Calculated properties

| crystal | case | functional | remark | result |
|---|---|---|---|---|
| Ru(0001) (clean surface) | reaction hexyne → C6H9* + H* (by C-H scission; hexyne = 3-hexyne), 1.01 nm² supercell | RPBE//r2SCAN+rVV10 | not checked against measurements | reaction energy (from the separated reactants to the adsorbed products, with the surface annealed) -1.67 eV |
| Mo(CH2CHCH2)(CO)2(ads) → Mo(CH2CHCH2)(CO)(ads) + CO(ads) on Mo(321) | - | RPBE//rev-vdW-DF2 | this method puts whole depositions too far uphill | reaction energy (each species adsorbed separately) -0.06 eV |